| crystal | space group | system | functional | remark | result |
|---|---|---|---|---|---|
| MoP (molybdenum monophosphide) | P-6m2 | free-standing (11-20) nanofilm (thickness 0.65 nm), 4-atomic-layer-thick film | r2SCAN | this method missed its lab check on elements' work functions | work function 4.60 eV |
| HfZrO4 (hafnium zirconate) | Pc | Ti(Hf), polar orthorhombic phase, Hf and Zr in alternate (001) planes, charge +2, spin 1, about C1 symmetry, nucleus: Zr with 7 O at 2.10 to 2.23 Å, 2.19 Å from the atom with the most spin | PBEsol on HSE06 geometries | hardly checked against measurements for such a metal; a lower, rearranged state exists; the isotropic part lacks core polarization | axial ⁹¹Zr hyperfine coupling b (A∥ = a + 2b) 0.20 MHz |
| pseudomorphic vanadium on a bare ZrN (100) surface | - | - | r2SCAN+rVV10 | this method missed its lab check on wetting | energy per atom to add monolayer 1 from the unstrained bulk metal (negative if it wets) 0.96 eV; energy per atom to add monolayer 2 from the unstrained bulk metal -0.38 eV; energy per atom to add monolayer 3 from the unstrained bulk metal 0.01 eV; change in surface energy from the first monolayer, against the bulk metal 1.47 J/m²; binding energy per atom of the first monolayer against free atoms (positive if bound) 3.95 eV |
| Al(N(CH3)2)(EtCp) adsorbed on Al/Ni-terminated NiAl(110) | - | - | rev-vdW-DF2 | - | net Bader charge on the adsorbate 0.16 e; work function change on adsorption (one adsorbate per 1.64 nm²) -0.67 eV; highest harmonic wavenumber of the adsorbate 3128 cm-1 |
| clean ruthenium (0001) surface | - | reaction [C2F3O2]* + HfCl4 → Cl* + [C2F3O2]HfCl3* at a full inhibitor layer of CF3COOH (bound by CF3COOH → C2O2F3* + ½ H2; 6.3 per nm²), less one molecule per cell,, 1.57 nm² periodic slab, gas held at 10 Pa | transition-state theory on optB88-vdW//r2SCAN+rVV10 | not checked against measurements; from a constrained structure, not a true saddle; the top may be a constrained point on the way into the layer; with estimated vibrations | log10 of the net rate per site in s⁻¹, ignoring competing reactions (150 °C) -9.8; log10 of the net rate per site in s⁻¹, ignoring competing reactions (250 °C) -8.0; log10 of the net rate per site in s⁻¹, ignoring competing reactions (350 °C) -7.1 |
| (-111)-oriented monoclinic HfO2 after surface hydroxylation (2.3 × 10¹⁴ terminal and 2.3 × 10¹⁴ bridging OH groups/cm²) | - | surface Hf atom (bonded to 6 O, and to N of the adsorbate; 1.8 Å below the adsorbate-free surface's top heavy atom) beside the adsorbed product of the step O-Hf(NMe2)3* → O-HfH(NMe2)2* + MeN=CH2 (earlier: Hf(NMe2)4 binds at O-H and loses NMe2 as HNMe2), surface coverage 0.76 nm⁻² | PBEsol ΔSCF on r2SCAN+rVV10 geometries | its lab check passed, but had no case like this; its calibration, in a metal, may not carry over; the product may have lower forms; less sure for a transition metal in a compound | core-level Hf 4f7/2 binding energy (from the vacuum level of the adsorbate-free surface, calibrated to one measured line) 20.94 eV |
| Al/Co-terminated CoAl(110) with adsorbed Co(CO)2 | - | - | rev-vdW-DF2 | - | net Bader charge on the adsorbate -1.17 e; work function change on adsorption (one adsorbate per 0.91 nm²) 0.27 eV; highest harmonic wavenumber of the adsorbate 1762 cm-1 |
| hydroxylated α-cristobalite SiO2(101) (single silanols, 4.9 OH/nm²) | - | C atom (bonded to 2 H, C and Al; C-C 1.54 Å, C-Al 2.00 Å; one of 2 alike) of intact adsorbed Al(iBu)3, surface coverage 0.61 nm⁻² | r2SCAN ΔSCF on r2SCAN+rVV10 geometries | not checked against measurements | core-level C 1s binding-energy shift (relative to C bonded to 2 H, C and Al in gaseous Al(iBu)3) -0.64 eV; initial-state part of the C 1s shift (relative to C bonded to 2 H, C and Al in gaseous Al(iBu)3) -0.02 eV; final-state (screening) part of the C 1s shift (relative to C bonded to 2 H, C and Al in gaseous Al(iBu)3) -0.62 eV |
| wurtzite AlN with La on 16.7% of the cation sites, with the dopants filling adjacent basal planes in turn | - | stress-free, Al40La8N48 cell, single domain | LDA | not checked against measurements | elastic constant C11 279 GPa; elastic constant C12 124 GPa; elastic constant C13 109 GPa; elastic constant C33 277 GPa; elastic constant C44 18 GPa |
| La3Ni4Si4 | Immm | crystal structure from r²SCAN, cell edges a, b, c in order of increasing length | PBEsol | - | ballistic conductance per area (across the (111) plane) 0.541 ×10¹⁵ S/m² |
| indium zinc oxide (amorphous, 1 In per 1 Zn) | - | Zn atom (bonded to 4 O; 3.13 Å from the defect) at an O vacancy (charge +2; the missing O was bonded to 2 In and 1 Zn; nearest metals In at 2.1 Å, Zn at 2.2 Å, In at 2.3 Å, Zn at 2.9 Å and In at 2.9 Å) | r2SCAN | not checked against measurements; a learned potential made the glass; without the cell's charged background, about 0.2 eV higher per unit of positive charge; with the core hole its sign may differ | initial-state Zn 1s binding-energy shift (relative to its element's mean in the defect-free film) 0.32 eV; initial-state Zn 1s binding-energy shift (relative to the same atom without the defect) 0.14 eV |
| the aqueous cleavage of the Ge-Ge bond of GeH(GeH3)(OH)-GeH3 (a cluster model of germanium) by HF | - | 3 further explicit waters, etchant at 1 mol/L, direct path with no adduct | r2SCAN-D4/SMD//B3LYP-D4 | this method missed its lab check; ωB97M-V's barriers for Ge and SiGe are far above those from measured etch rates | Gibbs energy barrier at 25 °C (largest rise from the reactants or any minimum reached first) 127.7 kJ/mol; log10 of the Eyring rate per bond in s⁻¹ (25 °C, 1 mol/L of etchant) -9.6 |